DFT results

DFT-HSE06 run on C-type yttria, complex formed by a Si-on-Y substitution and an Y vacancy defect (SiY–VY), charge -1, spin 1/2, on the Y site with 6 O at a mean 2.28 Å and the Y site with 6 O at a mean 2.28 Å, about C1 symmetry, nucleus: Y with 6 O at 2.24 to 2.35 Å, 5.32 Å from the atom with the most spin (remark: this charge is never the stable one; the isotropic part lacks core polarization) finished: principal ⁸⁹Y hyperfine value (smallest in size) = -0.47 MHz, principal ⁸⁹Y hyperfine value (middle in size) = -0.47 MHz, principal ⁸⁹Y hyperfine value (largest in size) = -0.99 MHz